{"formula": "Nb2CuAl", "sg": "Pmmm", "case": "under biaxial strain of -0.5% in the (001) plane", "xc": "r2SCAN", "calculated band gap [eV]": 0.0}
{"formula": "CsCl-type NiMn", "case": "in the NiAl lattice", "xc": "PBE", "density of states within about 0.2 eV of the Fermi level [states/eV per atom]": 0.740, "spin polarisation near the Fermi level [%]": -63.39, "largest spin moment on one atom [μB]": 3.453}
{"formula": "Na2Bi2S3Te", "sg": "Cm", "case": "+0.8% uniaxial strain along [100]", "xc": "PBEsol+D3", "mean electron effective mass [m_e]": 0.21}
{"formula": "HfTa", "sg": "Cmmm", "case": "[001], [010] shear strain component = +4.5%", "xc": "PBE", "density of states within about 0.2 eV of the Fermi level [states/eV per atom]": 1.695, "mean Fermi velocity [10⁵ m/s]": 4.010, "energy relative to the unstrained cell [meV/atom]": 1.557, "shear stress [GPa]": 0.486}